Simulation summary

HSE06 gives the point defect Sn_Zn in wurtzite ZnO a distance from the Sn atom to its nearest neighbour, O (charge +2) of 1.96 Å, a displacement of the Sn atom from the lattice site (charge +2) of 0.03 Å, a distance from the Sn atom to its nearest neighbour, O (charge +1) of 2.00 Å and a displacement of the Sn atom from the lattice site (charge +1) of 0.01 Å.
DD-RSH-CAM predicts that the point defect Sn_Bi in orthorhombic SrBi2Ta2O9 in No. 36 has a distance from the Sn atom to its nearest neighbour, O (charge +1) of 1.97 Å, a displacement of the Sn atom from the lattice site (charge +1) of 0.46 Å, a distance from the Sn atom to its nearest neighbour, O (charge -1) of 2.15 Å and a displacement of the Sn atom from the lattice site (charge -1) of 0.08 Å.
DD-RSH-CAM predicts that the point defect Sn_La in hexagonal La2O3 in No. 164 has a distance from the Sn atom to its nearest neighbour, O (charge +1) of 2.10 Å, a displacement of the Sn atom from the lattice site (charge +1) of 0.25 Å, a distance from the Sn atom to its nearest neighbour, O (charge -1) of 2.14 Å and a displacement of the Sn atom from the lattice site (charge -1) of 0.17 Å.
r2SCAN predicts that the point defect Sn_Ti in cubic perovskite SrTiO3 (remark: this charge state isn't settled) has a distance from the Sn atom to its nearest neighbour, O (charge 0) of 2.01 Å and a displacement of the Sn atom from the lattice site (charge 0) of 0.00 Å.
DD-RSH-CAM gives the point defect Sn_Ti in ordered PbZr0.5Ti0.5O3 in No. 160 a distance from the Sn atom to its nearest neighbour, O (charge +1) of 2.02 Å, a displacement of the Sn atom from the lattice site (charge +1) of 0.12 Å, a distance from the Sn atom to its nearest neighbour, O (charge 0) of 2.02 Å and a displacement of the Sn atom from the lattice site (charge 0) of 0.09 Å.
DD-RSH-CAM gives the point defect Sn_Ga in ZnInGaO4 in No. 160 a distance from the Sn atom to its nearest neighbour, O (charge +1) of 1.97 Å and a displacement of the Sn atom from the lattice site (charge +1) of 0.01 Å.